Computed values

Formula & Case & Method & Remark & Result \\
\hline
Si(111), with one H on each top Si atom & reaction Si-H* + MgCp2 → Si-Mg(C5H5)* + CpH (ligand exchange on a hydrogen-ended surface), 1.15 nm² cell & r²SCAN+rVV10 & - & zero-point correction to the activation barrier (from the adsorbed state) -0.07 eV; zero-point correction to the transition-state energy (relative to the separated reactants) -0.06 eV; zero-point correction to the adsorption energy before reaction 0.00 eV; zero-point correction to the reaction energy (from the separated reactants to the separated products) 0.05 eV \\
otherwise clean Si(111)-2×2 with adatoms & reaction Cl* + H* → HCl(g) (recombinative desorption) at an adatom and the nearest rest atom (Ge-Cl and Ge-H), 1.54 nm² cell & r²SCAN+rVV10 & - & zero-point correction to the activation barrier -0.11 eV; zero-point correction to the reaction energy (to the separated products) -0.07 eV \\
OH-covered SiO2 (0001) surface (α-quartz model) with 9.7 silanediol-type hydroxyls per nm², counted as OH & etch step (*O)2Si(OH)2 + HF(g) + HF(g) → (*O)2SiF(OH) + HF(g) + H2O(g) (HF replacing OH, with a second HF as the proton's relay), simulation cell with a 1.44 nm² cross-section parallel to the surface & r²SCAN+rVV10 & - & zero-point correction to the activation barrier (from the adsorbed state) -0.02 eV; zero-point correction to the transition-state energy (relative to the separated reactants) 0.13 eV; zero-point correction to the co-adsorption energy of both molecules before reaction 0.14 eV; zero-point correction to the reaction energy (from the separated reactants to the separated products) 0.00 eV \\
dimer-reconstructed Ge(100)-(2×1) surface with each dimer atom capped by one Cl & etch step (*Ge)GeCl3 → *GeCl + GeCl2(g) (GeCl2 leaving; once the site has reacted with 2 HCl), simulation cell with a 1.28 nm² cross-section parallel to the surface & r²SCAN+rVV10 & includes the strain of a crowded layer & zero-point correction to the activation barrier -0.03 eV; zero-point correction to the reaction energy (to the separated products) -0.05 eV \\
amorphous Si3N4 with 4.3 NH2 and 4.3 NH per nm² & etch step (*N)3SiF + HF(g) + H2O(g) → (*N)2SiF2 + *NH + H2O(g) (HF breaking the Si-N back bond, with H2O as the proton's relay), at a site where one Si atom starts bonded to F at 1.59, N at 1.73, N at 1.76, N at 1.78 Å, 1.16 nm² cell & r²SCAN+rVV10 & one patch of a glass that a learned potential made; one site of one small amorphous model; the surface is metastable, as it has a lower form & zero-point correction to the activation barrier (from the adsorbed state) 0.00 eV; zero-point correction to the transition-state energy (relative to the separated reactants) 0.17 eV; zero-point correction to the co-adsorption energy of both molecules before reaction 0.18 eV \\